When a Zn atom (bonded to 4 O at 1.92 to 1.97 Å) in amorphous InGaZnO4 cooled from the melt at 270 K/ps (quenched structure 2, no defects) is calculated with DFT (r2SCAN) (remark: such values missed their lab check; a learned potential made the glass; the sign means little, as η is near 1), the ⁶⁷Zn C_Q is 14.6 MHz and the electric field gradient asymmetry parameter is 0.93.